Calculated properties

crystal, system, theory, remark, result
amorphous In-Ga-Zn oxide (In:Ga:Zn = 1:3:6), "O atom (bonded to 2 Ga and 1 Zn; 1.64 Å from the defect) at interstitial H (charge +1; as a hydroxyl; nearest metals Zn at 2.3 Å, Zn at 2.4 Å, Ga at 2.5 Å, Zn at 2.6 Å and Ga at 2.7 Å)", HSE06 on r²SCAN geometries, such values missed their lab check; a learned potential made the glass, ¹⁷O quadrupolar coupling constant C_Q 4.57 MHz
amorphous In-Zn-O with In:Zn = 1:3, "O atom (bonded to 2 In and 2 Zn; 3.81 Å from the defect) at an O vacancy with one H 2.1 Å away (charge -1; as H on metal; the missing O was bonded to 2 In and 2 Zn; the metals nearest to the vacant site are Zn at 1.7 Å, In at 2.0 Å, Zn at 2.3 Å, In at 2.6 Å and Zn at 2.6 Å)", LAK on r²SCAN geometries, "such values missed their lab check; a learned potential made the glass; it may ionize in a larger cell; metals trap two of the electrons, and in HSE06 such forms are almost never as stable as charge +1", ¹⁷O quadrupolar coupling constant C_Q 1.91 MHz
amorphous Ga-Zn oxide (Ga:Zn = 5:1), "O atom (bonded to 3 Ga and 1 Zn; 3.61 Å from the defect) at interstitial H (charge -1; as H on metal; nearest metals Ga at 1.6 Å, Ga at 1.7 Å, Ga at 2.8 Å, Ga at 3.0 Å and Ga at 3.1 Å)", LAK on r²SCAN geometries, such values missed their lab check; a learned potential made the glass; usually not the lowest form at this charge, ¹⁷O quadrupolar coupling constant C_Q 2.24 MHz
amorphous In-Zn-O with In:Zn = 5:1, "O atom (bonded to 3 In and 1 Zn; to 4 In without the defect; 2.80 Å from the defect) at an O vacancy (charge +2; the missing O was bonded to 1 In and 2 Zn; nearest metals In at 2.2 Å, Zn at 2.3 Å, Zn at 2.5 Å, In at 3.2 Å and In at 3.7 Å)", r2SCAN, "such values missed their lab check; a learned potential made the glass; the sign means little, as η is near 1", ¹⁷O quadrupolar coupling constant C_Q 3.06 MHz; asymmetry ηQ of the quadrupole coupling tensor 0.96
amorphous In-Ga-O with In:Ga = 2:1, "O atom (bonded to 3 In; 3.89 Å from the defect) at interstitial H (charge -1; as a hydroxyl; nearest metals In at 2.8 Å, In at 2.8 Å, In at 3.0 Å, In at 3.0 Å and In at 3.2 Å)", HSE06 on r²SCAN geometries, "such values missed their lab check; a learned potential made the glass; metals trap two of the electrons, and in HSE06 such forms are almost never as stable as charge +1; includes a lasting rearrangement of the glass", ¹⁷O quadrupolar coupling constant C_Q 5.50 MHz
In₂O₃ with an amorphous structure, "O atom (neighbours In at 2.10 Å (which has 5 O), In at 2.18 Å (5 O), In at 2.19 Å (3 O), In at 2.29 Å (5 O); 2.51 Å from the defect) at an O vacancy holding two H (charge 0; as two H on metals; the missing O was bonded to 4 In; nearest metals In at 2.1 Å, In at 2.2 Å, In at 2.4 Å, In at 2.9 Å and In at 3.9 Å)", r2SCAN, such values missed their lab check; a learned potential made the glass, ¹⁷O quadrupolar coupling constant C_Q 1.61 MHz; asymmetry ηQ of the quadrupole coupling tensor 0.66
amorphous In-Ga-Zn oxide (In:Ga:Zn = 1:2:1), "O atom (bonded to 1 In and 2 Ga; 2.71 Å from the defect) at an O vacancy (charge +2; the missing O was bonded to 1 In and 2 Ga; nearest metals Ga at 2.0 Å, In at 2.4 Å, Ga at 3.0 Å, Ga at 3.1 Å and Ga at 3.2 Å)", HSE06 on r²SCAN geometries, such values missed their lab check; a learned potential made the glass, ¹⁷O quadrupolar coupling constant C_Q 5.31 MHz
amorphous Ga-Zn-O with Ga:Zn = 1:2, "O atom (bonded to 1 Ga and 2 Zn at 1.82 to 1.92 Å), defect-free quenched configuration #4", r²SCAN with semicore states, such values missed their lab check; a learned potential made the glass, ¹⁷O quadrupolar coupling constant C_Q 5.65 MHz